Br₆CrMgRb(112̄0) slab (P312), slab thickness = 13.3 Å by r²SCAN -> ionization potential 6.94 eV
TeS₂ (tellurium disulfide) (C2), two-dimensional (2D) nanosheet, 4 monolayers by HSE06+D3 -> ionization potential 6.03 eV
Ba₃In₂O₄S₂(101) slab (I4/mmm), slab thickness = 12.7 Å by GGA-PBEsol -> ionization potential 4.62 eV
CdMgTe₄Zn₂(112̄0) slab (P3m1), slab thickness = 11.0 Å by r2SCAN+rVV10 -> ionization potential 5.69 eV